Simulation summary

We ran r2SCAN+D3(BJ)-ATM on a neutral interstitial oxygen atom in rhombohedral Ba8RhPt3 [R-3m, No. 166] (24-atom cell, from the pure elements) and found that its formation energy E_f is -4.2 eV.
When a (10-10)-cut slab of Rb2AgRhCl6 (about 12 Å thick (on the ordered crystal's own axes), with Na for the outermost Rb) is calculated with r2SCAN, the IP is 5.9 eV.